Calculated properties

freestanding (001)-oriented Hf0.5Zr0.5O2 thin film 6 cation layers thick, cut from the ferroelectric orthorhombic Pca2_1 phase, polar axis c, Hf and Zr in alternate planes, 1×2 cell, with 2 × (OH⁻ added on the positive face and H⁺ added on the negative face), doped with 1 Y for Hf and 1 interstitial H per 53 Å² cell, dopants in the outermost cation layer at the polarization's positive face
functional: PBEsol on r²SCAN+rVV10 geometries
remark: the same calculation in r2SCAN+rVV10 missed its lab check; includes a lasting rearrangement of the host
segregation energy from the film's middle (negative if favorable): -1.025 eV per Y